Computed values

At the r²SCAN level, the (0001) facet of rhombohedral Nb7Zn6 in No. 166 shows an E_surf of 2.14 J/m^2.
At the r²SCAN level, the (100) facet of triclinic TaSbO4 in No. 2 shows an E_surf of 0.74 J/m^2.
According to r²SCAN, the (210) facet of triclinic Y17Bi6GaO36 in No. 1 has an E_surf of 1.00 J/m^2.
According to r²SCAN, the (100) facet of tetragonal Ca8Ti7SiO24 in No. 87 has an E_surf of 1.33 J/m^2.
According to r²SCAN, the (11-1) facet of triclinic PdIr7N16 in No. 1 has an E_surf of 0.99 J/m^2.
At the r²SCAN level, the (01-11) facet of trigonal FeVTe2 in No. 164 shows an E_surf of 0.36 J/m^2.
According to r²SCAN, the (010) surface of LiAg4Sb in Cmmm has an E_surf of 0.58 J/m^2.
According to r2SCAN+rVV10, the (0001) facet of rhombohedral ZnSnAs2 in No. 160 has an E_surf of 0.46 J/m^2.
At the r²SCAN level, the (10-14) facet of hexagonal Ti2IrGa3 in No. 194 shows an E_surf of 1.70 J/m^2.
At the r²SCAN level, the (110) facet of cubic Ho3AlN in No. 221 shows an E_surf of 1.53 J/m^2.
According to r2SCAN+rVV10, the (30-2) facet of monoclinic SbS in No. 14 has an E_surf of 0.20 J/m^2.
At the r²SCAN level, the (20-1) facet of monoclinic Hf3Ni4As4 in No. 6 (without spin polarization) shows an E_surf of 1.53 J/m^2.
At the r2SCAN+rVV10 level, the (110) facet of tetragonal Hf3Si in No. 86 shows an E_surf of 2.29 J/m^2.
According to r2SCAN+rVV10, the (211) facet of tetragonal Ta3Ru5B2 in No. 127 has an E_surf of 3.57 J/m^2.
According to r2SCAN+rVV10, the (22-1) facet of monoclinic Rb3BP2 in No. 15 has an E_surf of 0.32 J/m^2.
At the r²SCAN level, the (10-11) surface of NdPt3Ga2 in P6/mmm shows an E_surf of 1.38 J/m^2.
At the r²SCAN level, the (110) facet of cubic TiV4W in No. 216 shows an E_surf of 2.78 J/m^2.
According to r²SCAN, the (001) facet of tetragonal Sc2Co in No. 139 (without spin polarization) has an E_surf of 0.97 J/m^2.
At the r²SCAN level, the (10-10) facet of hexagonal PrPdZn in No. 189 shows an E_surf of 1.14 J/m^2.
According to r2SCAN+U+rVV10, the (110) facet of triclinic Cu5O2(PO4)2 in No. 2 has an E_surf of 0.87 J/m^2.
At the r²SCAN level, the (110) facet of tetragonal Mg4Ag5Cd in No. 123 shows an E_surf of 0.91 J/m^2.
At the RPBE level, the (103) facet of tetragonal Co3Pd5 in No. 123 shows an E_surf of 1.34 J/m^2.
According to r2SCAN+rVV10, the (11-1) facet of monoclinic Cd2Sn2As3P in No. 5 has an E_surf of 0.71 J/m^2.
At the r2SCAN+rVV10 level, the (211) surface of Sc4C3 in I-43d (remark: may be polar) shows an E_surf of 2.17 J/m^2.
According to r2SCAN+rVV10, the (11-21) facet of hexagonal La3AgSiS7 in No. 173 has an E_surf of 0.87 J/m^2.
At the r2SCAN+rVV10 level, the (20-21) surface of TiP in P63/mmc shows an E_surf of 1.76 J/m^2.
At the r²SCAN level, the (001) facet of orthorhombic Mg2ZrIr3 in No. 65 shows an E_surf of 2.09 J/m^2.
At the r2SCAN+rVV10 level, the (110) facet of orthorhombic Mg2AsN3 in No. 36 shows an E_surf of 1.86 J/m^2.
At the r²SCAN level, the (100) facet of tetragonal Rh3SnB in No. 127 shows an E_surf of 1.74 J/m^2.
According to r²SCAN, the (11-1) surface of SiPN3 in Cc (remark: may be polar) has an E_surf of 2.01 J/m^2.
According to r2SCAN+rVV10, the (112) surface of NbAs in I41md has an E_surf of 2.19 J/m^2.
According to r2SCAN+rVV10, the (010) facet of monoclinic CoNiSb6 in No. 12 (without spin polarization) has an E_surf of 0.84 J/m^2.